{"compound": "LuAg2", "space_group": "I4/mmm, no. 139", "method": "rev-vdW-DF2", "volume [A^3/atom]": 20.1}